Calculated properties

LaPd3Se4 in Pm-3n by r2SCAN+rVV10 -> elongation of the equilibrium morphology 1, equilibrium morphology flatness 1, average surface energy of the equilibrium crystal shape 0.859 J m-2, E_form (5 nm NP) -0.840 eV/atom, sphericity of the equilibrium crystal shape 0.96
Ta2Ba3S7 in I4/mmm, tetragonal by r2SCAN+rVV10 -> elongation of the equilibrium morphology 1, equilibrium morphology flatness 1.316, proportion of the equilibrium particle surface occupied by the dominant facet type 39 %, average surface energy of the equilibrium crystal shape 0.63 J m-2, E_form (5 nm NP) -1.732 eV/atom, sphericity of the equilibrium crystal shape 0.89
In2CdSiAs4 in I-42m, tetragonal by r2SCAN+rVV10 -> elongation of the equilibrium morphology 1, equilibrium morphology flatness 1.03, proportion of the equilibrium particle surface occupied by the dominant facet type 63 %, average surface energy of the equilibrium crystal shape 0.74 J m-2, E_form (5 nm NP) -0.114 eV/atom, sphericity of the equilibrium crystal shape 0.92
Bi3Te4 in R-3m, rhombohedral by r2SCAN+rVV10 -> elongation of the equilibrium morphology 1, equilibrium morphology flatness 2.09, proportion of the equilibrium particle surface occupied by the dominant facet type 38 %, average surface energy of the equilibrium crystal shape 0.28 J m-2, E_form (5 nm NP) -0.104 eV/atom, sphericity of the equilibrium crystal shape 0.86